[BEEF-vdW] Cu2HgSiS4 (space group Pmn21), cobalt on the mercury site (CoHg), 1 out of 4 (remark: doubtful: it includes the strain energy of another functional's geometry): substitution energy = -0.26 eV
[r2SCAN meta-GGA] Cd3ZnSeTe3 (space group Pmm2), Sb substituting for Cd (next to 1 Se and 3 Te), 1 in 12: net μ_spin per cell = 1 μ_B, highest spin magnetic moment among all atomic sites = 0.331 μ_B
[r2SCAN meta-GGA] CsPO2H2 (space group Pnma), silicon on the phosphorus site (SiP), 1 out of 8: substitution energy = 2.26 eV
[r2SCAN meta-GGA] GaTaO4 (gallium tantalate) (space group Pbcn): me* = 0.82 m_e
[PBEsol+D3(BJ)] Ga3AlBAs5 (space group Cm), (010) facet, 5.8 Å thick (remark: doubtful: it includes the strain energy of another functional's geometry): surface formation energy = 1.07 J/m2
[r2SCAN meta-GGA] BaPd4Ge4 (space group I4/m), (001) facet, 9.5 Å thick: surface formation energy = 0.72 J/m2
[r2SCAN meta-GGA] VCo6Ge (space group P4/mmm), neutral cobalt on the vanadium site (Co_V), cell size N_atoms = 32 (remark: doubtful): electronic DOS in a window of about ±0.4 eV centered on the Fermi energy = 0.829 states/eV per atom, spin polarization near the Fermi level = -51.11 %, net μ_spin per cell = 36.37 μ_B, highest spin magnetic moment among all atomic sites = 1.972 μ_B
[r2SCAN meta-GGA] BaCaCdPAs (space group Cmc21), (100) facet, 4.4 Å thick: surface formation energy = 0.79 J/m2
[r2SCAN meta-GGA] TaSi7C8 (space group R3m), nitrogen on the carbon site (NC) (site 7 of 8), dopant: N, 3.12%: electronic DOS in a window of about ±0.4 eV centered on the Fermi energy = 0.107 states/eV per atom
[OFR2] ScAu4Zn3 (space group P4/mmm), neutral zinc-site vacancy (VZn) (site 3 of 3), cell size N_atoms = 32: electronic DOS in a window of about ±0.4 eV centered on the Fermi energy = 0.374 states/eV per atom
[r2SCAN meta-GGA] CaGa2Al (space group Pnma), neutral gallium on the aluminum site (GaAl), cell size N_atoms = 32: average outward movement of the atoms coordinating the defect site = -0.005 Å, maximum host-atom displacement Δr_max = 0.040 Å
[r²SCAN+rVV10] SnGe2Si5 (space group Pm), phosphorus on the germanium site (PGe) (next to 3 Si and 1 Sn), 1 out of 8: substitution energy = 0.33 eV
[HSE03] Ag3Zn4Al2 (space group C2/m), neutral silver-site vacancy (VAg) (next to 2 Ag, 4 Al and 6 Zn), cell size N_atoms = 36: electronic DOS in a window of about ±0.4 eV centered on the Fermi energy = 0.288 states/eV per atom
[r2SCAN meta-GGA] Sr4PSe2 (space group Cmcm), As substituting for P, 1 in 6: substitution energy = -0.30 eV
[HSE06 hybrid DFT] Ir2BiO6 (space group P-31m), (11-20) facet, 5.3 Å thick (remark: not the ground state): magnetization M = 0.11 Bohr magnetons per atom
[DFT (PBEsol)] Zr4CuAu3AlGa3 (space group R3m) (remark: doubtful: the gap is so narrow that the bands may be crossed or inverted): calculated bandgap = 0.04 eV
[sX-LDA] LiN3 (lithium azide) (space group R-3m), (11-20) facet, 8.1 Å thick: calculated minimum vertical band gap = 4.352 eV
[r2SCAN meta-GGA] HfTi2GeO8 (space group Immm): formation energy = -3.01 eV atom⁻¹
[r²SCAN+rVV10] W2Re2SSe7 (space group P1), neutral selenium-site vacancy (VSe) (site 6 of 7), cell size N_atoms = 24: average outward movement of the atoms coordinating the defect site = 0.038 Å, maximum host-atom displacement Δr_max = 0.291 Å
[GAM] In2Al6As3Sb5 (space group R3m), germanium on the antimony site (GeSb) (site 5 of 5), 1 out of 15: calculated energy gap between occupied and unoccupied states = 0.000 eV
[r2SCAN meta-GGA] HgMg2S2Se (space group Cm): lattice constant a = 7.156 Å, lattice parameter b = 4.132 Å, cell length c = 10.36 Å, crystallographic density Dx = 4.371 g/cm^3, mean NN distance = 2.503 Å, average distance d_avg from Hg to the 4 nearest atoms = 2.615 Å
[r²SCAN+rVV10] MoIr2Co (space group I4/mmm), (100) facet, 7.6 Å thick: E_vac − EF = 5.07 eV
[BEEF-vdW] Ti3HfCN3 (space group Pm-3m), neutral nitrogen-site vacancy (VN), 32-atom supercell, elemental reference states (remark: doubtful: it includes the strain energy of another functional's geometry): formation energy = 2.82 eV
[DFT (PBEsol)] Sc2IrNi3 (space group R-3m), La substituting for Sc, 1 in 8: electronic DOS in a window of about ±0.4 eV centered on the Fermi energy = 0.854 states/eV per atom